Calculations on příbramite (CuSbSe2) (space group Pnma) with r2SCAN+D4 yield a net spin moment of 0.00 μB/atom.
With r2SCAN+rVV10, we obtain for (H$_3$O)NO$_3$ (space group R3) a net spin moment of 0.00 μB/atom.
With Slack's formula on r2SCAN's elastic constants, we obtain for Zn14AuHf13O42 (space group P1) a lattice thermal conductivity estimated with the Slack equation at 300 K of 2.3 W/m-K.
With DFT (r2SCAN), we obtain for a (001)-oriented HfSn$_3$O$_8$ surface (space group P2/m) a surface energy per unit area of 1.47 J/m².